Simulation summary

formula; symmetry; system; functional; remark; result
gas-phase dissociation SnMe2(iPr)⁺ → SnMe2⁺ + iPr; -; -; ωB97M-V//ωB97X-D3(BJ); not checked against measurements; dissociation energy at 0 K 2.78 eV
α-cristobalite SiO2(101) with 4.9 single silanols per nm²; -; "reaction O-Zr(NMe2)3* + H2O + H2O → O-Zr(NMe2)2(OH)* + HNMe2 + H2O (co-reactant's ligand exchange; following O-H* + Zr(NMe2)4 → O-Zr(NMe2)3* + HNMe2; the grafted Zr is bonded to one O and one OH of the surface), 1.63 nm² cell"; RPBE//r2SCAN+rVV10; not checked against measurements; "coadsorption energy Eco-ads of both molecules before they react, negative if bound -0.13 eV; reaction energy from separated reactants to separated products -0.90 eV; product-complex energy relative to the separated reactants (products adsorbed, not yet desorbed) -0.48 eV; total desorption energy for the two gaseous byproducts -0.42 eV"
IGZO (ZnInGaO4); R3m, #160; Cr-on-Ga substitution, ordered model, charge +1, 2 unpaired electrons, no free-carrier scattering, 1e20 defects/cm³, averaged over directions; r2SCAN + T-matrix and Boltzmann transport; "this method missed its lab check on dopants that give free carriers; the defect's scattering is probably a little low; leaves out scattering by the defect's spin or reorientation; the real, disordered material conducts heat much less well"; "lattice thermal conductivity κL at 200 K 41.1 W/m-K; lattice thermal conductivity κL at 400 K 16.8 W/m-K; lattice thermal conductivity κL at 600 K 10.6 W/m-K"
Mo self-diffusion along the Σ7 (321)[-111] symmetric tilt grain boundary in bcc Mo; -; -; PBEsol; the same calculation in r2SCAN missed its lab check; "activation energy for diffusion along [-111] (including any defect formation energy) 2.24 eV; activation energy for diffusion along [1-45] (including any defect formation energy) 3.18 eV; change in diffusion activation energy from bulk to boundary (direction of lowest activation energy) -1.98 eV"
O-precovered Ru(0001) (0.25 ML, hcp sites, 2×2); -; "surface O atom (bonded to 3 Ru, and to Ti of the adsorbate; 0.3 Å above the adsorbate-free surface's top heavy atom; one of 2 alike) beside the adsorbed product of the step Ti(NMe2)4 → Ti(NMe2)3* + NMe2*, coverage 0.99 per nm²"; r2SCAN+rVV10; the product may have lower forms; "smallest bond length d(O–Ru) 2.06 Å; O-Ru bond length (max) 2.21 Å; d(O–Ti_ads) 1.89 Å"
hydroxylated m-HfO2(-111) with terminal and bridging OH coverages of 2.3 and 2.3 nm⁻²; -; "N atom (in C10H24MoN3; bonded to 2 C and Mo, and to Hf of the surface) of the adsorbed product of the step O-H* + Mo(NtBu)2(NMe2)2 → O-Mo(NtBu)2(NMe2)* + HNMe2, coverage 0.76 per nm²"; PBEsol ΔSCF on r2SCAN+rVV10 geometries; "not checked against measurements; the product may have lower forms"; core-level N 1s binding-energy shift (relative to N bonded to 2 C and Mo in gaseous Mo(NtBu)2(NMe2)2) 0.21 eV
decomposition of adsorbed Ta(NH2)Cl to adsorbed Ta(NH2) and adsorbed Cl on the nitrogen-terminated (10-11) face of ε-TaN; -; -; RPBE//rev-vdW-DF2; this method puts whole depositions too far uphill; energy of reaction with all species adsorbed separately 0.46 eV
S vacancy with added 2 F near the interface of amorphous SiO2 on monolayer MoS2; -; 1.5 Å into the monolayer MoS2 from interface 1; HISS; "one site in one model; the defect moves or rebonds away from this site; includes a wider rearrangement of the stack; not checked against measurements"; binding energy (positive if bound) relative to 2 free F atoms (Fermi level at mid-gap of monolayer MoS2) 6.97 eV
wurtzite AlN with Mg on 25% of the cation sites and V on 12.5% of the cation sites; -; stress-free, one quasi-random Al30Mg12V6N48 cell, single domain; PBEsol; "the same calculation in r2SCAN+rVV10 missed its lab check; the gap is narrow, which makes responses unsure"; "piezoelectric strain constant d33 12.9 pm/V; piezoelectric strain constant d31 -4.8 pm/V; piezoelectric strain constant d15 -2.7 pm/V; d33,f (clamped film, along c) 8.16 pm/V"
amorphous In-Ga oxide (In:Ga = 1:5); -; "In atom (neighbours O at 2.07, 2.12, 2.13, 2.14, 2.26 and 2.64 Å; nearest metal Ga at 3.03 Å; 2.43 Å from the defect) at interstitial H (charge +1; as a hydroxyl; nearest metals In at 2.4 Å, Ga at 2.5 Å, In at 2.6 Å, Ga at 3.0 Å and Ga at 3.4 Å)"; r2SCAN; "such values missed their lab check, which had only other elements; a learned potential made the glass"; "¹¹⁵In quadrupolar coupling constant C_Q 357 MHz; asymmetry parameter η of the electric field gradient tensor 0.24"
clean TaC(100) surface; -; recoil ejection of C from the surface, kick along the outward normal to the C atom, which has 5 C-Ta bonds to the surface and is outermost, 0.79 nm² cell at 0 K; r2SCAN molecular dynamics; "not checked against measurements; from the kinematics of one elastic head-on hit from behind, so not a sputtering threshold"; "He ion energy required to give the threshold recoil in a head-on elastic collision 11.9 eV; Ne ion energy required to give the threshold recoil in a head-on elastic collision 9.58 eV; Ar ion energy required to give the threshold recoil in a head-on elastic collision 12.6 eV; Kr ion energy required to give the threshold recoil in a head-on elastic collision 20.4 eV; Xe ion energy required to give the threshold recoil in a head-on elastic collision 29.2 eV; threshold electron energy for knock-on ejection 46.9 keV"
excess hydrogen atom in a-TiN; -; in one cell, at the highest saddle of the easiest endless path, with nearby atoms N 1.40, Ti 1.78, Ti 2.26 Å away; r2SCAN; a learned potential made the glass; "imaginary vibrational frequency of H in the fixed host (lowest of three modes) 1272 cm⁻¹; median of the three hydrogen vibration frequencies in the frozen-host approximation 833 1/cm; ω_max of the three H vibrational modes in the frozen-host approximation 1549 1/cm"
isolated Sn atom on a suspended pristine 1T-PtS2 monolayer; -; -; rev-vdW-DF2 on r2SCAN+rVV10 geometries; "not checked against measurements; a trap on the path costs more to leave"; activation energy for penetration of the sheet from the site where it lands 2.58 eV
amorphous InGaZnO_x (In/Ga/Zn molar ratio 3/1/1); -; "O atom (bonded to 1 In, 1 Ga and 1 Zn; 3.16 Å from the defect) at an O vacancy holding two H (charge +2; as one H on metal and a hydroxyl; the missing O was bonded to 1 In and 3 Zn; nearest metals In at 2.0 Å, Zn at 2.1 Å, Zn at 2.3 Å, Zn at 2.8 Å and Zn at 3.1 Å)"; r2SCAN; "not checked against measurements; a learned potential made the glass; without the cell's charged background, about 0.2 eV higher per unit of positive charge; with the core hole its sign may differ"; "ΔEB(O 1s, initial state) with respect to the pristine-film O average -0.46 eV; O 1s binding energy shift without final-state effects, relative to the same atom in the absence of the defect 0.10 eV"
4H-carborundum; P63mc, #186; interstitial F atom next to an interstitial F atom, 4H polytype, charge 0, C1 symmetry, local vibrational mode: the 2nd highest of 2, in a phonon gap; r2SCAN; its lab check passed, but had no case like this; ν_harm 644 1/cm
corundum (aluminum(III) oxide); -; P-on-O substitution, in its lowest form at each charge; r2SCAN; not checked against measurements; "V_rel (q = +1, EF = VBM) 16.5 Å3; V_rel (q = +1, EF = CBM) 24.4 Å3; strain derivative of the defect formation energy, dE_f/dε, for biaxial tension in the (001) plane, q = +1, EF at the VBM -384 meV/%; strain derivative of the defect formation energy for uniaxial stress along [100] (tensile strain positive), charge state +1, EF at the VBM, minimum over defect orientations -156 meV/%; maximum strain derivative of the defect formation energy over orientations, uniaxial tension along [100], charge state +1, Fermi level at the VBM -110 meV/%"
gas-phase protolysis Ru(EtCp)2 + CH3OH → Ru(CH3O)(EtCp) + EtCpH; -; EtCpH: 1-ethylcyclopentadiene; ωB97X-D3(BJ); -; "reaction entropy ΔSr (298 K, 1 bar) 48.2 J/(mol K); zero-point vibrational energy contribution to the heat of reaction -4.3 kJ/mol"
copper dialuminide (CuAl2); I4/mcm, #140; interstitial-interstitial C–O complex, θ phase structure, 96-site supercell, 4.82 Å apart, sharing no host neighbours, C beside 4 Al, O beside 4 Al; RPBE on rescaled r2SCAN geometries; "not checked against measurements; may not be converged with the k-mesh"; Eb (positive if bound) 0.001 eV
the gas-phase dissociative electron attachment e⁻ + InMe(NH2)2 → In(NH2)2 + CH3⁻; -; -; ωB97M-V//ωB97X-D3(BJ); not checked against measurements; thermodynamic threshold (T = 0 K) 2.73 eV
GaAs; F-43m; Al on Ga's site at the antiphase boundary on (110), after sliding sideways from the ideal structure, charge 0; r2SCAN (VASP); not checked against measurements; "ΔE_seg (site adjacent to the fault plane, nearest position, negative = segregation favored) 0.266 eV; minimum segregation energy among sites near the fault, negative if attractive 0.003 eV"
dissociation of adsorbed AlF3 into AlF2* and F* on Al-terminated Al3Ta(110); -; -; rev-vdW-DF2; -; "length of the breaking Al-F bond in the transition state 2.55 Å; magnitude of the TS imaginary frequency with the slab atoms held fixed 122 1/cm; net Bader charge of the adsorbate at the transition state -1.28 e; zero-point energy correction to the forward activation energy -0.03 eV"
F_i at the Σ5 (210)[001] STGB in RuAl (CsCl type); -; 0.84 solute atoms per nm²; r2SCAN; -; "minimum F–Al separation 2.02 Å; minimum F–Ru separation 2.39 Å; solute-induced expansion normal to the boundary (relative to the clean boundary) 0.07 Å"
the gas-phase dissociative ionization e⁻ + SiMe3(nBu) → SiMe2(nBu)⁺ + CH3 + 2 e⁻; -; -; r2SCAN-D4//ωB97X-D3(BJ); not checked against measurements; thermodynamic threshold (T = 0 K) 9.44 eV
amorphous InGaZnO_x (In/Ga/Zn molar ratio 1/3/2); -; "O atom (bonded to 2 In, 1 Ga and 1 Zn; to 1 In, 1 Ga and 1 Zn without the defect; 2.75 Å from the defect) at an O vacancy (charge 0; the missing O was bonded to 2 In and 1 Ga; nearest metals Ga at 1.6 Å, In at 1.7 Å, In at 2.2 Å, Zn at 2.7 Å and Ga at 2.7 Å)"; r2SCAN; "not checked against measurements; a learned potential made the glass; with the core hole its sign may differ"; "ΔEB(O 1s, initial state) with respect to the pristine-film O average -0.27 eV; O 1s binding energy shift without final-state effects, relative to the same atom in the absence of the defect -0.33 eV"